1. amorphous InGaZnO4 (a-InGaZnO4), In atom (neighbours O at 2.02, 2.07, 2.14, 2.18 and 2.28 Å; nearest metal Zn at 3.03 Å; 2.74 Å from the defect) at an O vacancy holding one H (charge 0; as H on metal; the missing O was bonded to 2 In and 1 Ga; nearest metals Ga at 2.1 Å, Ga at 2.3 Å, In at 2.5 Å, In at 2.7 Å and In at 3.4 Å): HSE06 on r2SCAN geometries (remark: not checked against measurements; a learned potential made the glass; it may ionize in a larger cell; this method's Ga and In couplings were 30 to 70% too small in two measured radicals; the isotropic part lacks core polarization; this form is never the stable one in HSE06) isotropic part of the ¹¹⁵In hyperfine tensor 205 MHz, A_min(¹¹⁵In) (hyperfine principal value of smallest magnitude) 200 MHz, ¹¹⁵In A-tensor principal value (middle by absolute value) 201 MHz, A_max(¹¹⁵In) (hyperfine principal value of largest magnitude) 212 MHz